Compound  Space group  Theory  Static permittivity
Pb2GeS4  P21/c  r²SCAN+rVV10  26.2
Li3BN2  I4/mmm  r²SCAN+rVV10  13.3